Computed values

Within r²SCAN, substitutional N on the O site in amorphous In-Zn-O (In:Zn = 1:2) (at an O site originally bonded to Zn at 1.93 Å, Zn at 2.07 Å, Zn at 2.07 Å, Zn at 2.15 Å, Zn at 2.16 Å, Fermi level at the conduction band minimum, against ½N2 and ½O2) (remark: a learned potential made the glass; not checked against measurements, and a related check on crystals missed; a single hole may be bound too weakly; one site in one model) is found to have an energy required to form the defect in charge state 0 of 4.25 eV.
SiFCH3 adsorbed on Ni-terminated δ-Ni2Si(100) (axes b < a < c) was studied in r2SCAN+rVV10//rev-vdW-DF2 (remark: the same calculation in rev-vdW-DF2 missed its lab check), where its formation energy w.r.t. CH4(g) + SiH4(g) + HF(g) + H2(g) equals -2.22 eV.
F on O's site in amorphous InGaZnO4 (cooled at 3 K/ps) (at an O site originally bonded to Ga at 1.88 Å, Zn at 2.02 Å, Zn at 2.10 Å, In at 2.29 Å, Fermi level at the conduction band minimum, against ½F2 and ½O2) was studied in HSE06 (relaxed in HSE06) (remark: a learned potential made the glass; not checked against measurements; one site in one model; the ion has left its site, so it's more like an interstitial near a neutral vacancy), where its energy required to form the defect in charge state -1 equals 0.58 eV.
Within DD-PBE0, F interstitial in amorphous In-Ga-O (In:Ga = 2:1) (at a site where it rests at charge -1 as a fluoride ion, with F bonded to Ga at 1.93 Å, In at 2.18 Å, In at 2.48 Å, Fermi level at the conduction band minimum, against ½F2) (remark: a learned potential made the glass; not checked against measurements; one site in one model; includes a lasting rearrangement of the glass) is found to have an energy required to form the defect in charge state -1 of -2.99 eV.
SiFI adsorbed on Si-terminated MnP-type RhSi(011) (axes b < a < c) was studied in optB88-vdW//rev-vdW-DF2 (remark: the same calculation in rev-vdW-DF2 missed its lab check), where its formation energy w.r.t. HF(g) + SiH4(g) + HI(g) + H2(g) equals -3.35 eV.
Within HSE06 (relaxed in HSE06), substitutional F on the O site in amorphous In-Ga-O (In:Ga = 3:1) (mean over sites, Fermi level at the conduction band minimum, against ½F2 and ½O2) (remark: a learned potential made the glass; not checked against measurements; some sites trap no further electrons; some of its traps are shallow in r2SCAN, and may ionise in a larger cell) is found to have an energy required to form the defect in charge state -1 of 1.46 eV.
Within optB88-vdW//rev-vdW-DF2, the MoO2(CH3)I adsorbate on Mo(111) (remark: the same calculation in rev-vdW-DF2 missed its lab check) is found to have a formation energy relative to Mo(s), CH4(g), HI(g), H2O(g) and H2(g) of -5.16 eV.
Within HISS, C on Si's site near the interface of nitrided SiO2 on 4H-SiC(11-20) (0.9 Å into the 4H-SiC from interface 2, at a site bonded to 1 C + 2 N + 1 O, Fermi level at the VBM of 4H-SiC, against graphite and Si) (remark: one site in one model; not checked against measurements) is found to have a formation energy of the +1 charge state of 5.35 eV, a formation energy of the 0 charge state of 5.66 eV, a formation energy of the -1 charge state of 9.55 eV and a formation energy of the -2 charge state of 13.91 eV.
substitutional F on the O site in amorphous Ga-Zn-O (Ga:Zn = 1:1) (at an O site originally bonded to Ga at 1.92 Å, Ga at 1.96 Å, Zn at 2.00 Å, Zn at 2.21 Å, Fermi level at the conduction band minimum, against ½F2 and ½O2) was studied in HSE (remark: a learned potential made the glass; not checked against measurements; one site in one model; the ion has left its site, so it's more like an interstitial near a neutral vacancy), where its energy required to form the defect in charge state -1 equals 0.70 eV.
Within optB88-vdW//rev-vdW-DF2, PH2* on Si-terminated IrSi(011) (setting with b < a < c) (remark: the same calculation in rev-vdW-DF2 missed its lab check) is found to have an E_form using PH3 gas and H2 gas as references of -1.41 eV.
Within HSE, interstitial H near the interfaces of the HfO2/SiO2 stack on Si(110) (1.7 Å into the amorphous SiO2 from interface 4, the lower (110) face of Si against SiO2, bonded to 1 O at charge +1, bonded to 2 Hf at charge -1, Fermi level at the VBM of Si, against H2 molecules) (remark: one site in one model; the H stays a proton, with its electrons on the stack's own atoms; a charge may be bound only by the small cell; not checked against measurements) is found to have a formation energy of the 0 charge state of 1.90 eV.
the CHCHCHCHCHCH adsorbate on Ni(111) was studied in optB88-vdW//rev-vdW-DF2 (remark: the same calculation in rev-vdW-DF2 missed its lab check), where its E_form using CH4 gas and H2 gas as references equals 5.63 eV.